orthorhombic ZrSi3O8 in Fmm2 (ε_biax = -1.5% in the (100) plane) was studied in DFT (r2SCAN), where its energy relative to the unstrained cell equals 4.418 meV/atom and its mean in-plane stress, positive in tension equals -1.978 GPa.
trigonal Ga3AlN4 in P3m1 (-1.6% [0001] uniaxial strain) was studied in DFT (PBEsol), where its electron effective mass equals 0.21 electron masses.
Within DFT (LDA), trigonal HfZrBr3Cl3 in P31m (remark: doubtful: the average over energy may be far from the value at the Fermi level itself, and can even change the other way) is found to have a density of states within about 0.2 eV of the Fermi level of 0.376 states/eV per atom.
cubic Hg4TeSe3 in P-43m (ε_biax = +1% in the (001) plane) was studied in DFT (PBEsol), where its density equals 7.939 g/cm³, its mean distance to the nearest neighbour equals 2.693 Å, its shortest distance from Se to its first shell of neighbours equals 2.679 Å, its longest distance from Se to its first shell of neighbours equals 2.681 Å and its strain normal to the (001) plane equals -1.549 %.